Simulation summary

crystal	symmetry	case	functional	computed band gap [eV]
tetragonal SnMg$_{2}$SiN$_{4}$	I$\bar{4}$	(1 0 0) slab, t$_{film}$ = 4.7 Å	HSE06@PBE	1.68